CdHgZn2TeSe3 [Cm] by DFT-PBEsol -> bulk modulus 54 GPa
K2CdThS4 [No. 10] by DFT-PBEsol -> bulk modulus 42 GPa